Calculated properties

BaSrIr2Rh4In8 in P2/m / vdW-DF2 (remark: doubtful: it includes the strain energy of another functional's geometry) / mixing energy relative to BaIrRh2In4 and SrIrRh2In4 in the R-3m structure 1.683 meV per atom